Crystal  Symmetry  System  Functional  Remark  Result
α-cristobalite SiO2(101) slab bearing 4.9 single silanols (≡Si-OH) per square nanometer of surface  -  band of the torsion of CH3 bonded to N (mixed with the skeletal bend at Hf bonded to three N and two O; rock of CH3 bonded to N; 2 modes per cell) at the reacting site after the step B-O-H* + Hf(NMe2)4 → B-O-Hf(NMe2)3* + HNMe2 (earlier: BCl3 binds at O-H and loses Cl as HCl, then H2O replaces the grafted group's Cl with OH, releasing HCl (twice)), simulation cell of 1.6 nm²  r2SCAN+rVV10  such values missed their lab check in r2SCAN+rVV10; the product may have lower forms; less sure, as it couples to atoms that were held  harmonic wavenumber (intensity-weighted mean) 332 cm-1; harmonic wavenumber with D in place of H 286 cm-1
orthorhombic HfO2  Pca21, orthorhombic  silicon–carbon complex (Si(Hf)–C(O)), charge +4, at a 4-fold site of O, C1 symmetry, local vibrational mode: the highest of 5, mainly a stretch of O-C  PBEsol at r2SCAN's lattice  its lab check passed, but had no case like this  harmonic wavenumber 1425 cm-1
β-Si3N4(0001) with surface densities of 6.0 nm⁻² for NH2 and 6.0 nm⁻² for NH  -  band of the symmetric N-H stretch of NH2 bonded to Hf (3 modes per cell) at the reacting site after the step N-HfCl(NH2)2* + NH3 → N-Hf(NH2)3* + HCl (earlier: HfCl4 binds at N-H and loses Cl as HCl, then NH3 replaces the grafted group's Cl with NH2, releasing HCl (twice)), simulation cell of 1.5 nm²  rev-vdW-DF2  such values missed their lab check in r2SCAN+rVV10; the product may have lower forms  harmonic wavenumber (intensity-weighted mean) 3372 cm-1
Ge  -  antimony–aluminum complex (Sb(Ge)–Al(Ge)), at the measured lattice, charge 0, C3v symmetry, local vibrational mode: the highest of 2, 2-fold degenerate  RPBE  -  harmonic wavenumber (64-site cell, one k-point) 402 cm-1
Ru(0001), with a quarter layer of O in hcp hollows (2×2)  -  band of the C-H stretch of CH2 bonded to C and two Ru (the higher in wavenumber of 2 such; one mode per cell) at the reacting site after the step ZnEt2 → ZnEt* + Et*, 1.0 nm² cell  rev-vdW-DF2  such values missed their lab check in r2SCAN+rVV10; the product may have lower forms  harmonic wavenumber 2943 cm-1
bare Ir(111) surface  -  band of the antisymmetric C-H stretch of CH3 bonded to N (the 3rd highest in wavenumber of 3 such; 3 modes per cell) at the reacting site after the step Hf(NMe2)4 → Hf(NMe2)3* + NMe2*, simulation cell of 1.0 nm²  r2SCAN+rVV10  such values missed their lab check in r2SCAN+rVV10; the product may have lower forms  harmonic wavenumber (intensity-weighted mean) 2948 cm-1; anharmonic wavenumber (Morse estimate) 2814 cm-1; harmonic wavenumber with D in place of H 2181 cm-1
Mo(110)-(2×1)-O with O in threefold hollows at half-monolayer coverage  -  band of the antisymmetric N-H stretch of weakly hydrogen-bonded NH2 bonded to two Mo (one mode per cell) at the reacting site after the step NH3 → NH2* + H* (NH3 dissociates at a bond to H), simulation cell of 1.1 nm²  rev-vdW-DF2  such values missed their lab check in r2SCAN+rVV10; the product may have lower forms  harmonic wavenumber 3365 cm-1
otherwise H-passivated (110) surface of Si  -  band of the bend of SiH bonded to three Si (the lower in wavenumber of 2 such; one mode per cell) beside the reacting site before the step SiH3CH3(g) → SiH2CH3* + H* (at two bonded surface atoms (bare Si and bare Si)), simulation cell of 1.3 nm²  r2SCAN+rVV10  -  harmonic wavenumber 588 cm-1; harmonic wavenumber with D in place of H 431 cm-1
zinc-blende ZnS  -  sulfur-on-zinc antisite defect (S(Zn)), charge +2, Cs symmetry, further mode above the host's phonon bands: the 5th highest of 7 calculated, largest on an S with 4 Zn as neighbours  r2SCAN meta-GGA  the structure may be metastable in r2SCAN; the ground state's spin is unsure; the defect has a further local mode, which wasn't calculated  harmonic wavenumber 369 cm-1
hydroxylated α-Al2O3(0001) surface with 15.3 bridging OH groups per nm²  -  gain peak (mostly the O-H stretch of weakly hydrogen-bonded OH bonded to two Al) in the infrared difference spectrum (after less before, reacting groups only, field normal to the surface, 20 cm-1 line width) of the step O-H* + Hf(MeCp)2Me(OMe) → O-Hf(MeCp)2(OMe)* + CH4, simulation cell of 1.4 nm²  r2SCAN+rVV10  such values missed their lab check in r2SCAN+rVV10; the product may have lower forms  harmonic wavenumber 3795 cm-1
hydroxylated monoclinic ZrO2(001) slab carrying 7.5 bridging OH groups per square nanometer  -  band of the O-H stretch of hydrogen-bonded OH bonded to two Zr (the lower in wavenumber of 2 such; one mode per cell) at the reacting site after the step O-H* + SiMe3(NMe2) → O-SiMe3* + HNMe2, simulation cell of 1.1 nm²  DFT (PBEsol)  such values missed their lab check in r2SCAN+rVV10; the product may have lower forms  harmonic wavenumber 3060 cm-1
a-InGaZnO4 surface at a coverage of 6.9 OH/nm²  -  band of the Ga-O stretch of O bonded to Ga and Si (one mode per cell) at the reacting site before the step O-SiH2(NEt2)* + H2O → O-SiH2(OH)* + HNEt2 (earlier: SiH2(NEt2)2 binds at O-H and loses NEt2 as HNEt2), simulation cell of 1.2 nm²  DFT (PBEsol)  such values missed their lab check in r2SCAN+rVV10; one small patch, and a learned potential made the glass  harmonic wavenumber 566 cm-1